Relaxed structures from a DFT study of O on S's site at the perfect screw dislocation in ZnS (F-43m)

They can include metastable forms and reference structures, such as a clean host or a free molecule. Learned potentials proposed many of the starting structures, and made any amorphous part.

The defect in the dipole's cell (OS287Zn288, charge +2), relaxed in r2SCAN:
576
Lattice="20.1315 -18.6379 1.9058 19.5898 18.6379 -1.9058 0 0 15.2456" pbc="T T T"
S 11.782 8.868 -0.826
Zn 27.194 9.751 -0.751
S 16.178 5.778 -0.576
S 22.789 5.86 -0.565
S 24.989 8.975 -0.607
Zn 13.984 9.63 -0.582
Zn 18.372 6.578 -0.52
S 18.377 8.911 -0.484
Zn 20.572 9.712 -0.489
S 13.996 11.97 -0.455
Zn 22.752 12.84 -0.408
S 20.558 12.042 -0.345
Zn 16.189 12.777 -0.329
S 22.696 15.168 -0.178
S 16.11 15.105 -0.083
Zn 18.302 15.914 -0.08
S 1.88 -0.38 0.179
Zn 4.063 0.425 0.226
Zn 37.189 0.361 0.263
Zn 11.911 -2.744 0.39
S 34.984 -0.442 0.356
S 8.469 -0.348 0.416
S 4.033 2.751 0.451
Zn 30.634 0.361 0.608
Zn 6.225 3.525 0.626
Zn 32.751 3.473 0.621
S 6.229 5.858 0.679
S 30.543 2.679 0.792
S 32.724 5.798 0.775
Zn 8.441 6.566 0.91
Zn 28.309 6.624 0.992
Zn 9.796 -5.756 1.133
S 28.358 -0.286 1.129
S 10.662 2.673 1.073
Zn 26.091 3.544 1.133
S 28.299 8.951 1.125
Zn 10.7 9.504 1.105
Zn 29.703 -6.178 1.193
Zn 10.636 0.344 1.162
S 12.872 5.756 1.169
S 26.102 5.862 1.178
S 7.595 -6.554 1.319
Zn 12.875 3.418 1.281
Zn 15.073 6.533 1.322
Zn 21.672 6.624 1.347
S 15.081 8.869 1.331
Zn 23.874 9.747 1.318
S 9.804 -3.426 1.367
S 17.288 2.685 1.434
S 23.903 2.763 1.366
Zn 19.474 3.492 1.45
S 19.481 5.821 1.389
S 21.678 8.952 1.408
Zn 17.277 9.67 1.427
Zn 23.886 0.452 1.52
S 23.864 12.076 1.476
Zn 5.293 -2.662 1.649
S 15.122 -0.459 1.552
S 21.728 -0.375 1.643
Zn 17.3 0.356 1.617
S 17.269 12.004 1.57
Zn 19.461 12.811 1.581
Zn 28.054 -2.366 1.828
S 19.402 15.138 1.807
Zn 21.591 15.943 1.761
S 19.633 -3.511 2.006
S 26.135 -3.479 1.992
Zn 21.792 -2.69 1.963
Zn 32.031 -2.693 1.962
Zn 15.239 -2.763 2.052
S 5.168 -0.356 2.115
S 38.31 -0.406 2.141
Zn 0.78 0.398 2.107
Zn 19.76 -15.152 2.325
S 17.517 -6.634 2.339
Zn 19.697 -5.836 2.273
S 13.075 -3.556 2.3
Zn 7.341 0.444 2.326
Zn 33.931 0.378 2.308
S 17.562 -15.95 2.37
S 19.75 -12.821 2.43
Zn 21.945 -12.031 2.446
S 21.945 -9.693 2.428
Zn 17.529 -8.963 2.444
S 24.13 -6.571 2.356
Zn 15.341 -12.071 2.528
Zn 24.136 -8.92 2.505
Zn 13.104 -5.869 2.55
Zn 26.322 -5.841 2.479
S 29.854 -3.645 2.467
S 31.721 -0.437 2.478
S 33.856 2.694 2.506
S 7.338 2.764 2.544
S 15.334 -9.744 2.576
S 28.584 -9.723 2.719
Zn 29.444 3.502 2.734
Zn 31.623 6.601 2.708
S 9.554 5.794 2.849
Zn 10.91 -8.909 2.861
Zn 9.545 3.455 2.94
S 29.419 5.823 2.869
S 10.904 -6.578 2.991
S 27.216 2.791 3.031
S 11.793 8.824 3.043
S 30.896 -6.797 3.05
Zn 27.158 0.511 3.089
Zn 11.776 6.491 3.074
Zn 24.985 6.649 3.101
Zn 27.193 9.752 3.059
S 11.801 -0.52 3.212
S 13.976 2.644 3.22
S 16.176 5.776 3.242
S 22.79 5.858 3.241
S 24.989 8.974 3.2
Zn 13.993 9.606 3.244
Zn 6.476 -5.78 3.258
Zn 16.17 3.44 3.325
Zn 22.776 3.536 3.273
Zn 18.37 6.578 3.295
S 18.373 8.911 3.335
Zn 20.568 9.714 3.327
Zn 33.08 -5.93 3.376
Zn 8.586 -2.618 3.429
S 25.022 -0.341 3.436
Zn 13.977 0.303 3.414
S 20.595 2.726 3.36
S 14.004 11.94 3.377
Zn 22.75 12.843 3.409
S 6.417 -3.445 3.509
S 18.429 -0.414 3.547
Zn 20.599 0.404 3.531
S 20.555 12.044 3.476
Zn 16.19 12.768 3.496
S 22.694 15.171 3.643
S 33.118 -3.599 3.756
Zn 35.276 -2.73 3.792
S 16.167 15.094 3.777
Zn 18.341 15.917 3.756
S 22.887 -3.488 3.909
Zn 18.518 -2.73 3.891
Zn 25.003 -2.636 3.862
S 16.353 -3.544 3.974
S 1.887 -0.375 3.992
Zn 4.069 0.43 4.039
Zn 37.228 0.381 4.083
S 20.869 -15.914 4.219
S 20.814 -6.603 4.196
Zn 16.404 -5.864 4.24
Zn 22.994 -5.818 4.234
Zn 11.911 -2.744 4.202
S 35.03 -0.43 4.173
S 8.469 -0.348 4.231
Zn 16.473 -15.162 4.297
Zn 23.061 -15.122 4.266
Zn 18.646 -12.054 4.343
S 18.639 -9.723 4.35
Zn 20.829 -8.937 4.326
S 4.037 2.755 4.263
S 16.448 -12.838 4.42
S 23.053 -12.789 4.356
S 25.25 -9.682 4.428
S 14.218 -6.646 4.444
S 27.469 -6.607 4.431
Zn 6.229 3.53 4.439
Zn 32.755 3.481 4.442
Zn 25.249 -12.023 4.477
Zn 14.225 -8.969 4.495
Zn 30.618 0.382 4.454
S 6.232 5.863 4.492
Zn 27.457 -8.973 4.595
S 29.867 -3.736 4.581
S 30.541 2.691 4.608
S 32.725 5.804 4.59
S 12.018 -9.711 4.737
Zn 8.444 6.579 4.725
Zn 28.31 6.63 4.804
Zn 29.698 -6.138 4.892
Zn 9.796 -5.756 4.944
S 10.662 2.673 4.891
S 28.3 8.956 4.936
Zn 10.673 9.605 4.914
S 28.345 -0.29 4.96
Zn 10.636 0.344 4.977
Zn 26.078 3.569 4.958
S 12.873 5.755 5.01
S 26.098 5.88 4.99
S 7.594 -6.553 5.129
Zn 12.875 3.417 5.105
Zn 15.075 6.53 5.144
Zn 23.877 9.744 5.128
S 9.804 -3.426 5.179
S 17.291 2.683 5.246
S 23.898 2.765 5.174
S 19.484 5.818 5.2
Zn 21.676 6.622 5.157
S 15.08 8.865 5.164
S 21.68 8.95 5.218
Zn 17.274 9.668 5.25
Zn 28.091 -2.481 5.339
Zn 23.876 0.455 5.334
Zn 19.478 3.489 5.261
S 23.865 12.074 5.288
S 15.124 -0.459 5.365
Zn 17.303 0.354 5.43
S 17.26 12 5.402
Zn 19.451 12.809 5.404
Zn 5.292 -2.659 5.465
S 21.721 -0.376 5.453
Zn 32.059 -2.729 5.641
Zn 21.586 15.944 5.588
S 19.399 15.135 5.654
S 19.622 -3.513 5.821
S 26.168 -3.491 5.817
Zn 21.776 -2.689 5.79
Zn 15.243 -2.763 5.865
S 5.171 -0.351 5.93
Zn 0.793 0.405 5.923
S 38.326 -0.402 5.961
Zn 19.773 -15.142 6.14
Zn 19.696 -5.838 6.088
S 13.076 -3.554 6.112
Zn 33.905 0.346 6.12
Zn 7.342 0.453 6.139
S 17.576 -15.935 6.184
S 19.754 -12.813 6.243
S 21.946 -9.691 6.24
S 17.515 -6.634 6.152
S 24.133 -6.572 6.163
Zn 15.343 -12.067 6.343
Zn 21.949 -12.027 6.26
Zn 17.529 -8.962 6.259
Zn 24.138 -8.918 6.318
Zn 26.336 -5.856 6.294
S 31.689 -0.502 6.275
S 33.848 2.671 6.316
S 15.333 -9.741 6.39
Zn 13.106 -5.867 6.362
S 7.342 2.773 6.358
S 28.581 -9.713 6.533
Zn 31.622 6.604 6.523
Zn 29.431 3.511 6.553
Zn 10.912 -8.906 6.673
S 9.554 5.814 6.664
S 29.417 5.831 6.681
S 30.823 -6.694 6.822
S 10.905 -6.576 6.802
S 27.206 2.801 6.839
Zn 9.548 3.473 6.753
Zn 27.142 0.513 6.913
Zn 11.763 6.554 6.887
Zn 24.986 6.65 6.92
S 11.759 8.897 6.86
Zn 27.195 9.752 6.871
S 11.802 -0.518 7.025
S 13.981 2.643 7.036
S 24.991 8.975 7.013
Zn 6.476 -5.779 7.069
Zn 16.175 3.44 7.139
Zn 22.779 3.535 7.089
S 16.182 5.774 7.06
S 22.792 5.857 7.053
Zn 18.375 6.575 7.108
S 18.378 8.907 7.149
Zn 13.971 9.636 7.059
Zn 20.572 9.71 7.138
Zn 33.026 -5.914 7.168
Zn 8.586 -2.615 7.242
S 25.007 -0.342 7.24
Zn 13.98 0.302 7.228
S 20.598 2.725 7.173
S 13.954 11.968 7.19
Zn 22.75 12.84 7.221
S 6.418 -3.444 7.322
Zn 20.602 0.402 7.347
S 20.556 12.04 7.29
Zn 16.145 12.772 7.312
S 18.431 -0.415 7.361
S 33.032 -3.6 7.518
S 22.696 15.168 7.462
Zn 35.194 -2.758 7.602
S 16.079 15.096 7.612
Zn 18.271 15.907 7.581
S 22.895 -3.487 7.715
Zn 18.52 -2.73 7.711
Zn 25.018 -2.633 7.68
S 16.355 -3.544 7.789
S 1.889 -0.373 7.81
Zn 4.071 0.435 7.854
Zn 37.208 0.371 7.892
S 20.878 -15.907 8.033
S 20.819 -6.602 8.008
Zn 23.002 -5.816 8.045
Zn 11.912 -2.742 8.014
S 35.012 -0.444 7.981
S 8.471 -0.344 8.042
Zn 16.465 -15.172 8.11
Zn 23.069 -15.113 8.08
Zn 20.832 -8.936 8.14
Zn 16.405 -5.864 8.054
S 4.042 2.762 8.077
S 16.447 -12.844 8.233
S 23.061 -12.78 8.168
Zn 18.645 -12.056 8.157
S 18.641 -9.724 8.163
S 25.262 -9.665 8.239
S 27.481 -6.566 8.238
Zn 25.257 -12.005 8.289
Zn 14.226 -8.968 8.309
S 14.219 -6.645 8.256
S 29.83 -3.549 8.322
Zn 30.567 0.367 8.281
Zn 6.232 3.545 8.252
Zn 32.749 3.474 8.251
S 6.239 5.88 8.304
Zn 27.467 -8.918 8.404
S 30.538 2.689 8.411
S 32.725 5.799 8.4
S 12.018 -9.708 8.549
Zn 8.447 6.616 8.537
Zn 28.309 6.629 8.619
Zn 29.684 -5.829 8.665
S 10.664 2.682 8.701
S 28.3 8.956 8.749
Zn 10.639 9.74 8.721
Zn 9.797 -5.755 8.755
S 28.301 -0.235 8.781
Zn 10.637 0.352 8.787
Zn 26.087 3.558 8.784
S 12.871 5.775 8.807
S 26.1 5.874 8.807
S 7.597 -6.553 8.94
Zn 12.874 3.434 8.911
Zn 23.88 9.744 8.941
S 9.805 -3.425 8.99
S 23.901 2.764 8.989
S 19.489 5.816 9.012
Zn 15.074 6.546 8.953
Zn 21.679 6.619 8.969
S 15.074 8.881 8.97
S 21.685 8.947 9.029
Zn 28.077 -2.463 9.063
S 17.295 2.681 9.058
Zn 19.481 3.487 9.073
Zn 17.271 9.672 9.057
S 23.87 12.072 9.098
S 15.126 -0.461 9.177
Zn 17.304 0.353 9.241
Zn 23.884 0.452 9.151
S 17.247 12.003 9.205
Zn 19.44 12.806 9.21
Zn 5.292 -2.658 9.279
S 21.726 -0.378 9.268
Zn 31.766 -2.789 9.403
Zn 21.567 15.939 9.395
S 19.375 15.131 9.458
S 19.636 -3.511 9.635
S 26.155 -3.457 9.627
Zn 21.798 -2.692 9.608
Zn 15.242 -2.764 9.677
S 5.172 -0.35 9.742
Zn 0.776 0.4 9.735
S 38.306 -0.408 9.774
Zn 19.701 -5.836 9.9
S 13.076 -3.555 9.924
Zn 33.871 0.334 9.921
S 17.572 -15.942 9.995
Zn 19.769 -15.144 9.951
S 17.519 -6.633 9.964
S 24.143 -6.561 9.977
Zn 7.343 0.457 9.95
S 19.757 -12.814 10.055
Zn 21.952 -12.022 10.072
S 21.955 -9.686 10.052
Zn 17.53 -8.962 10.071
Zn 24.148 -8.905 10.128
Zn 26.343 -5.81 10.091
S 31.667 -0.496 10.085
S 33.844 2.665 10.123
Zn 15.342 -12.07 10.155
S 15.335 -9.743 10.201
Zn 13.106 -5.867 10.174
S 7.344 2.778 10.168
S 28.579 -9.674 10.344
Zn 31.622 6.598 10.333
Zn 29.433 3.499 10.363
Zn 10.911 -8.906 10.487
S 9.556 5.826 10.469
S 29.417 5.823 10.493
S 10.905 -6.576 10.614
Zn 9.549 3.483 10.561
S 11.758 8.925 10.631
S 30.741 -6.544 10.652
Zn 27.158 0.489 10.738
S 27.212 2.786 10.671
Zn 11.762 6.577 10.68
Zn 24.987 6.649 10.734
Zn 27.195 9.752 10.684
S 11.803 -0.518 10.834
S 13.982 2.645 10.838
S 24.992 8.974 10.826
Zn 6.48 -5.78 10.88
Zn 16.175 3.441 10.946
Zn 22.78 3.535 10.901
S 16.184 5.776 10.863
S 22.793 5.857 10.867
Zn 18.377 6.575 10.916
Zn 13.967 9.668 10.859
Zn 20.575 9.709 10.946
Zn 32.962 -5.871 10.978
Zn 13.98 0.304 11.036
S 20.599 2.725 10.986
S 18.381 8.907 10.953
S 13.932 12.004 10.993
Zn 22.753 12.838 11.027
S 6.422 -3.445 11.132
Zn 8.589 -2.615 11.05
S 25.01 -0.329 11.066
S 20.56 12.037 11.09
Zn 16.134 12.778 11.113
S 18.431 -0.415 11.172
Zn 20.603 0.402 11.157
S 32.82 -3.562 11.334
S 22.696 15.166 11.261
Zn 35.028 -2.766 11.418
S 16.03 15.103 11.391
Zn 18.237 15.903 11.376
S 22.924 -3.475 11.539
Zn 18.52 -2.731 11.518
Zn 25.06 -2.62 11.507
S 16.355 -3.545 11.599
S 1.881 -0.378 11.619
Zn 4.064 0.432 11.663
Zn 37.179 0.358 11.701
S 20.874 -15.91 11.845
S 20.826 -6.598 11.821
Zn 11.912 -2.742 11.825
S 34.977 -0.447 11.792
Zn 16.458 -15.177 11.92
Zn 23.066 -15.108 11.891
Zn 20.835 -8.933 11.949
Zn 16.405 -5.865 11.864
Zn 23.009 -5.805 11.853
S 8.471 -0.344 11.851
S 4.039 2.759 11.887
S 16.446 -12.848 12.044
S 23.069 -12.773 11.98
Zn 18.644 -12.057 11.967
S 18.644 -9.725 11.974
S 27.533 -6.485 12.046
Zn 25.266 -11.984 12.099
S 25.286 -9.638 12.051
Zn 14.225 -8.971 12.12
S 14.219 -6.647 12.068
Zn 30.58 0.354 12.068
Zn 6.229 3.543 12.061
Zn 32.746 3.463 12.059
S 6.239 5.879 12.114
Zn 27.49 -8.852 12.211
S 30.537 2.673 12.225
S 32.723 5.79 12.211
Zn 8.447 6.613 12.343
S 12.018 -9.713 12.361
Zn 28.31 6.625 12.429
Zn 29.716 -5.588 12.542
S 10.664 2.681 12.507
Zn 10.661 9.699 12.513
Zn 9.797 -5.755 12.567
S 28.352 -0.39 12.556
Zn 10.637 0.351 12.596
Zn 26.086 3.561 12.593
S 12.875 5.769 12.594
S 26.099 5.875 12.622
S 28.3 8.953 12.561
Zn 12.875 3.429 12.712
S 7.597 -6.554 12.752
S 9.805 -3.425 12.801
S 23.899 2.771 12.805
S 19.487 5.817 12.823
Zn 15.074 6.546 12.752
Zn 21.677 6.62 12.781
S 15.079 8.883 12.759
S 21.683 8.948 12.841
Zn 23.879 9.744 12.752
S 17.293 2.683 12.868
Zn 19.479 3.489 12.884
Zn 17.276 9.673 12.858
S 23.868 12.073 12.908
O 29.85 -3.701 12.96
Zn 28.345 -2.634 12.964
S 15.125 -0.46 12.986
Zn 23.877 0.46 12.961
S 17.26 12.006 12.993
Zn 19.453 12.806 13.009
Zn 5.292 -2.661 13.085
S 21.722 -0.374 13.081
Zn 17.303 0.354 13.052
S 19.387 15.133 13.236
Zn 21.577 15.94 13.192
Zn 31.588 -2.904 13.281
S 19.631 -3.511 13.444
S 26.261 -3.442 13.424
Zn 21.788 -2.689 13.406
Zn 15.242 -2.763 13.487
S 5.169 -0.354 13.55
Zn 0.767 0.392 13.543
S 38.295 -0.413 13.578
Zn 19.699 -5.836 13.708
S 13.076 -3.556 13.735
Zn 33.842 0.307 13.731
S 17.562 -15.952 13.806
Zn 19.759 -15.151 13.761
S 17.518 -6.635 13.774
S 24.15 -6.561 13.792
Zn 7.341 0.45 13.759
S 19.754 -12.819 13.865
Zn 21.949 -12.025 13.88
S 21.956 -9.687 13.862
Zn 17.529 -8.964 13.88
Zn 24.15 -8.907 13.934
Zn 26.333 -5.785 13.861
S 31.638 -0.549 13.896
S 33.832 2.646 13.937
Zn 15.339 -12.075 13.965
S 15.334 -9.748 14.012
Zn 13.105 -5.868 13.984
S 7.34 2.77 13.977
Zn 31.62 6.596 14.141
S 28.584 -9.671 14.151
Zn 29.435 3.492 14.168
Zn 10.911 -8.907 14.297
S 9.555 5.809 14.274
S 29.416 5.816 14.304
S 10.905 -6.577 14.426
Zn 9.546 3.467 14.37
S 30.788 -6.575 14.471
Zn 27.177 0.441 14.468
S 27.221 2.748 14.458
Zn 11.772 6.527 14.479
Zn 24.984 6.651 14.545
S 11.801 -0.52 14.643
S 13.979 2.644 14.646
Zn 6.478 -5.781 14.691
Zn 22.776 3.538 14.714
Zn 32.993 -5.879 14.833
Zn 13.978 0.303 14.845
S 20.595 2.727 14.799
Zn 16.172 3.442 14.755
S 6.42 -3.446 14.941
Zn 8.588 -2.618 14.861
S 25.022 -0.335 14.865
S 18.43 -0.414 14.984
Zn 20.6 0.405 14.969
S 32.82 -3.552 15.194
Zn 35.056 -2.759 15.223
Zn 25.048 -2.627 15.246
S 22.918 -3.48 15.331
Zn 18.518 -2.73 15.328
S 16.353 -3.544 15.41
S 20.822 -6.602 15.63
S 20.867 -15.918 15.654
Zn 16.447 -15.188 15.73
Zn 23.059 -15.119 15.7
Zn 16.403 -5.865 15.674
Zn 23.002 -5.809 15.659
S 23.058 -12.785 15.79
Zn 18.639 -12.062 15.776
S 18.64 -9.729 15.783
Zn 20.831 -8.937 15.757
S 16.441 -12.857 15.854
Zn 25.255 -12.01 15.911
S 25.263 -9.664 15.865
Zn 14.224 -8.971 15.929
S 14.218 -6.648 15.878
S 27.489 -6.547 15.88
Zn 27.465 -8.931 16.028
S 12.017 -9.714 16.171
